Computed values

O66.67Zr33.33 glass, Co_Zr defect, arithmetic mean over sites; DFT-HSE06 (remark: this method missed its lab check; a learned potential made the glass); vertical transition level (-1 → 0) relative to the valence band maximum 0.08 eV; E_c − E_vert(-1→0) 5.07 eV
N57.14Si42.86 glass, Se_Si defect, arithmetic mean over sites; DFT-HSE06 (remark: this method missed its lab check in oxides; a learned potential made the glass; only 3 of 6 sites gave a value); vertical transition level (+2 → +1) relative to the valence band maximum 2.53 eV; E_c − E_vert(+2→+1) 1.73 eV
Al42.86O42.86N14.29 glass, Cu_i defect, arithmetic mean over sites; DFT-HSE06 (remark: this method missed its lab check in oxides; a learned potential made the glass); vertical transition level (+2 → +1) relative to the valence band maximum 2.47 eV; E_c − E_vert(+2→+1) 2.08 eV; vertical transition level (0 → +1) relative to the valence band maximum 2.07 eV; E_c − E_vert(0→+1) 2.51 eV; vertical transition level (0 → -1) relative to the valence band maximum 4.56 eV; E_c − E_vert(0→-1) 0.00 eV
O66.67Hf33.33 glass, Co_Hf defect, arithmetic mean over sites; DFT-HSE06 (remark: this method missed its lab check; a learned potential made the glass); vertical transition level (-1 → -2) relative to the valence band maximum 3.26 eV; E_c − E_vert(-1→-2) 2.35 eV
amorphous AlN, Ir on Al's site, mean over sites; DFT-HSE06 (remark: this method missed its lab check in oxides; a learned potential made the glass); vertical transition level (+2 → +1) relative to the valence band maximum 1.51 eV; E_c − E_vert(+2→+1) 1.99 eV; vertical transition level (+1 → 0) relative to the valence band maximum 1.96 eV; E_c − E_vert(+1→0) 1.56 eV; vertical transition level (0 → +1) relative to the valence band maximum 0.34 eV; E_c − E_vert(0→+1) 3.18 eV
amorphous Ta2O5, interstitial Co, mean over sites; DFT-HSE06 (remark: this method missed its lab check; a learned potential made the glass; often inside a band); vertical transition level (+2 → +3) relative to the valence band maximum 0.00 eV; E_c − E_vert(+2→+3) 4.88 eV
O63.64La18.18Si18.18 glass, Ag_i defect, arithmetic mean over sites; DFT-HSE06 (remark: this method missed its lab check; a learned potential made the glass; often inside a band); vertical transition level (+1 → +2) relative to the valence band maximum -0.43 eV; E_c − E_vert(+1→+2) 6.28 eV
O66.67Hf16.67Si16.67 glass, Ni_Si defect, arithmetic mean over sites; DFT-HSE06 (remark: this method missed its lab check; a learned potential made the glass; only 3 of 6 sites gave a value); vertical transition level (-1 → 0) relative to the valence band maximum 0.32 eV; E_c − E_vert(-1→0) 5.62 eV
amorphous Si4O5N2, Cl on N's site, mean over sites; DFT-HSE06 (remark: this method missed its lab check in oxides; a learned potential made the glass; HSE06 spreads holes too much in silica; only 2 of 6 sites gave a value); vertical transition level (+1 → +2) relative to the valence band maximum -0.80 eV; E_c − E_vert(+1→+2) 6.31 eV; vertical transition level (+1 → 0) relative to the valence band maximum 3.53 eV; E_c − E_vert(+1→0) 1.98 eV
O60La20Al20 glass, Au_i defect, arithmetic mean over sites; DFT-HSE06 (remark: this method missed its lab check; a learned potential made the glass; only 2 of 6 sites gave a value); vertical transition level (+1 → 0) relative to the valence band maximum 5.18 eV; E_c − E_vert(+1→0) 0.15 eV
O66.67Ti33.33 glass, H_i defect, arithmetic mean over sites; DFT-HSE06 (remark: this method missed its lab check; a learned potential made the glass; only 1 of 12 sites gave a value); vertical transition level (-1 → 0) relative to the valence band maximum 0.32 eV; E_c − E_vert(-1→0) 3.95 eV
O66.67Te33.33 glass, C_i defect, arithmetic mean over sites; DFT-HSE06 (remark: this method missed its lab check; a learned potential made the glass; only 3 of 6 sites gave a value); vertical transition level (+3 → +2) relative to the valence band maximum 2.28 eV; E_c − E_vert(+3→+2) 1.63 eV
Si40N40O20 glass, Pd_Si defect, arithmetic mean over sites; DFT-HSE06 (remark: this method missed its lab check in oxides; a learned potential made the glass; only 3 of 6 sites gave a value); vertical transition level (0 → +1) relative to the valence band maximum -0.16 eV
O45.45Hf18.18Si18.18N18.18 glass, V_N defect, arithmetic mean over sites; DFT-HSE06 (remark: this method missed its lab check in oxides; a learned potential made the glass; only 2 of 6 sites gave a value); vertical transition level (0 → -1) relative to the valence band maximum 4.13 eV; E_c − E_vert(0→-1) 0.34 eV
O66.67Ge33.33 glass, Cd_Ge defect, arithmetic mean over sites; DFT-HSE06 (remark: this method missed its lab check; a learned potential made the glass); vertical transition level (-1 → 0) relative to the valence band maximum 0.93 eV; E_c − E_vert(-1→0) 4.31 eV
O63.64Zr18.18Al18.18 glass, Cr_Al defect, arithmetic mean over sites; DFT-HSE06 (remark: this method missed its lab check; a learned potential made the glass); vertical transition level (+2 → +1) relative to the valence band maximum 2.33 eV; E_c − E_vert(+2→+1) 3.07 eV; vertical transition level (+1 → 0) relative to the valence band maximum 3.12 eV; E_c − E_vert(+1→0) 2.15 eV; vertical transition level (0 → +1) relative to the valence band maximum 0.30 eV; E_c − E_vert(0→+1) 4.97 eV